Calculated properties

formula, symmetry, system, theory, remark, ⁷³Ge principal hyperfine coupling constant of smallest magnitude [MHz], ⁷³Ge principal hyperfine coupling constant of intermediate magnitude [MHz], ⁷³Ge principal hyperfine coupling constant (largest in magnitude) [MHz]
diamond-cubic Ge, Fd-3m, "Cr on Ge's site, at the measured lattice, charge -1, spin 3/2, about C3v symmetry, nucleus: Ge with 4 Ge at 2.42 to 2.45 Å, 4.12 Å from the atom with the most spin, mean of 3 alike", HSE06 hybrid DFT, "may be spin-contaminated; sensitive to the k-mesh; rough, as it's sensitive to the k-mesh; the isotropic part lacks core polarization", -6.74, -6.75, -7.31